Calculated properties

DFT-HSE06 gives Ba2CaFeO6 [Fm-3m] a net moment of 0.40 μB/atom.
DFT-PBEsol predicts that a (11-20)-oriented rhombohedral Co2Fe2Mn3 surface [R-3m] (3.6 Å thick film) (remark: doubtful) has a net moment of 1.44 μB/atom.
DFT (LDA) predicts that rhombohedral MoMnInScO6 [R3] has a net moment of 0.69 μB/atom.
DFT-PBEsol predicts that hexagonal InPt2Gd [P63/mmc] has a net moment of 1.78 μB/atom.
DFT-HSE06 predicts that monoclinic Ni3PdCo [Cm] has a net moment of 0.98 μB/atom.
mBEEF predicts that tetragonal Ni5Pt [P4/mmm] has a net moment of 0.67 μB/atom.
DFT-r2SCAN predicts that Fe7GaAl4 [P-3m1] has a net moment of 1.29 μB/atom.
DFT-PBEsol predicts that La2Mn4RhB4 [Fmmm] has a net moment of 0.52 μB/atom.
DFT-PBEsol gives trigonal MnLiTl2H6 [P-3m1] a net moment of 0.20 μB/atom.
DFT-r2SCAN gives a sheet of monoclinic CoCr3Te8 [C2/m] (1L) a net moment of 0.67 μB/atom.
AM05 gives the (001) surface of ZnVO3 [Pnma] (5.0 Å film) a net moment of 0.20 μB/atom.
rev-vdW-DF2 predicts that tetragonal CoMoTi2 [P4/mmm] has a net moment of 0.07 μB/atom.
LDA+U predicts that a sheet of monoclinic MnCa2Br6 [C2/m] (2L) has a net moment of 0.56 μB/atom.
PBEsol+SOC predicts that a (11-20)-oriented hexagonal NiCoRu2 surface [P-6m2] (3.9 Å thick film) has a net moment of 0.71 μB/atom.
HSEsol gives a (110)-oriented tetragonal MnMoTa2 surface [P4/mmm] (6.6 Å thick film) a net moment of 0.62 μB/atom.
HISS predicts that a (110) film of RhCo (about 9 Å thick ({100} on the underlying cubic axes), with Nb for the outermost Co) has a net moment of 0.75 μB/atom.
DFT-PBEsol predicts that a (0001)-oriented rhombohedral Co2Fe2Ge surface [R-3m] (4.1 Å thick film) has a net moment of 1.61 μB/atom.
DFT-HSE06 predicts that a (100)-oriented tetragonal MnZrGe surface [I4/mmm] (11.3 Å thick film) has a net moment of 1.32 μB/atom.
DFT-PBEsol gives orthorhombic Ga8Au4ReMn3 [Fmm2] a net moment of 0.51 μB/atom.
HSE12s predicts that a (0001) film of CoRh2 (~13 Å slab cut parallel to the {111} planes of the cubic parent structure) has a net moment of 1.72 μB/atom.
DFT-r2SCAN predicts that tetragonal Cu2Ni12PtAl [I4/mmm] has a net moment of 0.43 μB/atom.
DFT-HSE06 predicts that a (100)-oriented orthorhombic FeSc3C4 surface [Immm] (5.0 Å thick film) has a net moment of 0.48 μB/atom.
DFT-HSE06 predicts that a (100)-oriented tetragonal Fe4YAs2 surface [P42/mnm] (7.1 Å thick film) has a net moment of 1.50 μB/atom.
optB88-vdW predicts that tetragonal Al2Ag2Co [I4mm] has a net moment of 0.09 μB/atom.
DFT (LDA) gives a sheet of monoclinic Fe2NbTe3 [P21/m] (1L) a net moment of 0.74 μB/atom.
SCAN+rVV10 predicts that cubic HgTb [Pm-3m] has a net moment of 3.31 μB/atom.
DFT-HSE06 predicts that a (110) film of VIr8 (about 11 Å thick ({100} on the underlying cubic axes), with Co for the outermost Ir) has a net moment of 0.87 μB/atom.
DFT-r2SCAN predicts that a (0001) film of Co3Fe2 (~10 Å slab cut parallel to the {111} planes of the cubic parent structure) (remark: not the ground state) has a net moment of 2.17 μB/atom.
DFT-PBEsol gives the (110) surface of SmTl [Pm-3m] (5.5 Å film) a net moment of 3.05 μB/atom.
DFT-r2SCAN gives tetragonal Ga4Co5Ge [P4/mmm] a net moment of 0.28 μB/atom.
DFT-r2SCAN gives a (100)-oriented tetragonal AlAu4Ti3 surface [I4/mmm] (8.8 Å thick film) a net moment of 0.38 μB/atom.
DFT-HSE06 predicts that a (10-10) film of CuNi2Co2 (≈8-Å-thick layer, indices in the ordered crystal's lattice basis) has a net moment of 1.08 μB/atom.